Q: What does r²SCAN give for NaCaLaRuO6 (Pc)?
A: The density is 5.18 g/cm³, the energy above competing phases is 28 meV/atom, the cohesive energy is 5.37 eV/atom and the states at Fermi level is 0.29 per eV per atom.

Task: estimate the r²SCAN result for MoB (I41/amd).
Answer: surface energy of the lowest termination of the easiest face at the B-rich limit 2.89 J/m² and work function of the lowest termination of the easiest face at the B-rich limit 4.60 eV